Computed values

[GGA-PBEsol] Hf2ZrTiN4(010) surface [C2/m], 4.7 Å film: E_surf = 3.08 J m⁻²
[PET-OMat-S (machine-learned potential)] La2RuPd [Fm-3m], (110) surface, 12.6 Å film: E_surf = 0.74 J m⁻²
[MACE-MPA-0 (machine-learned potential)] anatase titanium dioxide(110) surface, 4.0 Å film: E_surf = 1.31 J m⁻² [observed: TiO2 (anatase, I41/amd): mean surface energy 0.74 J/m² (anhydrous surface)]
[PET-OMat-S+D3(BJ) (machine-learned potential)] SrPtH4(001) surface [Immm], 10.5 Å film: E_surf = 0.45 J m⁻²
[r2SCAN meta-GGA] La2Ni3 [Cmce], (110) surface, 8.8 Å film (remark: doubtful: it includes the strain energy of another functional's geometry): E_surf = 1.13 J m⁻²
[GGA-PBEsol] CrPd4(110) surface [I4/m], 12.9 Å film (remark: not the ground state): E_surf = 2.04 J m⁻²
[GGA-PBEsol] TiCoGeSi(100) surface [Pmn21], 3.8 Å film: E_surf = 1.63 J m⁻²
[PET-OMat-S (machine-learned potential)] Co3Ag3Cu [R3m], (11-20) surface, 4.0 Å film: E_surf = 1.30 J m⁻²
[EAM (force field)] CoPtNi2(110) surface [P4mm], 5.5 Å film: E_surf = 2.26 J m⁻²
[r²SCAN+SOC] chalcopyrite GaAlAs2(110) surface [I-42d], 6.0 Å film (remark: doubtful: it includes the strain energy of another functional's geometry): E_surf = 0.84 J m⁻²
[HSE06 hybrid DFT] CoCu3Al(110) surface [I4mm], 5.6 Å film (remark: doubtful: it includes the strain energy of another functional's geometry): E_surf = 1.26 J m⁻²
[optPBE-vdW] CaCo2As2(100) surface [P4/nmm], 4.0 Å film (remark: doubtful: it includes the strain energy of another functional's geometry): E_surf = 0.85 J m⁻²
[r2SCAN meta-GGA] Co3Ni(11-20) surface [R-3m], 6.1 Å film: E_surf = 2.56 J m⁻²
[GGA-PBEsol] IrCu2(0001) surface [P-3m1], 12.6 Å film: E_surf = 2.02 J m⁻²
[BEEF-vdW] Zr3Rh2NiGa3(10-10) surface [P-62m], 18.5 Å film (remark: doubtful: it includes the strain energy of another functional's geometry): E_surf = 1.93 J m⁻²
[HSE06 hybrid DFT] Zr3NiCu2Al3(10-10) surface [P-62m], 16.9 Å film (remark: doubtful: it includes the strain energy of another functional's geometry): E_surf = 2.11 J m⁻²